We ran r2SCAN on VSiO4 (Cmcm) and found that its density is 3.73 g/cm³, its energy above competing phases is 116 meV/atom and its cohesive energy is 6.16 eV/atom.

When RbTe2O6 (Fd-3m) is calculated with r2SCAN, the density is 5.18 g/cm³, the energy above competing phases is 15 meV/atom, the cohesive energy is 3.74 eV/atom and the states at Fermi level is 0.04 per eV per atom.

When the (0001) surface of Pt6SbAsTe2 (R3m) is calculated with r²SCAN+D4, the surface energy is 0.27 J/m².

We ran Boltzmann equation in PET-MAD, on a structure that the potential relaxed and DFT didn't on Sn2GeTeSe2 (Pnma) (temperature: 300) and found that its mean lattice thermal conductivity at 300 K by the Boltzmann equation in a learned potential is 1.73 W/(m K), its lattice thermal conductivity in its best direction at 300 K by the Boltzmann equation in a learned potential is 3.67 W/(m K), its lattice thermal conductivity in its worst direction at 300 K by the Boltzmann equation in a learned potential is 0.44 W/(m K), its ratio of the best direction's lattice thermal conductivity to the worst's at 300 K by the Boltzmann equation in a learned potential is 8.36, its mean lattice thermal conductivity with one isotope of each element at 300 K by the Boltzmann equation in a learned potential is 1.77 W/(m K) and its mean width of the phonons, as a share of their frequency, at 300 K by the Boltzmann equation in a learned potential is 1.60 %.